Computed values

compound, theory, remark, result
Pd(111) on SnO2-ended BaSnO3(001) (cubic perovskite structure), r²SCAN+rVV10 with HSE06 band edges, -, n-type Schottky barrier height 0.57 eV
"Hf2Si on top of Si(110), with segregated Sc", r²SCAN with HSE06 band edges, this method failed its lab check, n-type Schottky barrier height 0.22 eV; p-type Schottky barrier height 0.90 eV